DFT results

- 4H-carborundum, beryllium–germanium defect pair (BeSi–GeSi), polytype 4H, defect charge -2, Si position with 4-fold C coordination at 1.89-1.90 Å: r²SCAN (remark: such values missed their lab check) initial-state C 1s core-level binding energy shift relative to the pristine crystal for an atom 1.1 Å from the defect center -1.58 eV, initial-state contribution to the C 1s XPS binding-energy shift from the pristine crystal, averaged over 2 atoms 2.4 Å from the defect centre -1.71 eV, initial-state contribution to the C 1s XPS binding-energy shift from the pristine crystal, averaged over 2 atoms 2.5 Å from the defect centre -0.65 eV, initial-state contribution to the Si 2p XPS binding-energy shift from the pristine crystal, averaged over 2 atoms 2.6 Å from the defect centre -0.99 eV, initial-state contribution to the Si 2p XPS binding-energy shift from the pristine crystal, averaged over 2 atoms 2.7 Å from the defect centre -0.99 eV, initial-state C 1s core-level binding energy shift relative to the pristine crystal for an atom 3.3 Å from the defect center -1.74 eV